DFT results

crystal  case  theory  ¹⁴N Fermi contact hyperfine constant [MHz]  ¹⁴N anisotropic hyperfine constant b (A∥ = a + 2b) [MHz]  C$_{Q}$(¹⁴N) [MHz]  net unpaired spin inside the atomic Voronoi polyhedron [electrons]
2H-AlN  Ca substituting for Al adjacent to Sc substituting for Al, charge 0, spin 1/2, about C1 symmetry, nucleus: N with 3 Al at 1.90 to 1.93 Å and 1 Ca at 2.23 Å, with the most spin  PBEsol on HSE06 geometries  15.0  25.4  3.28  0.539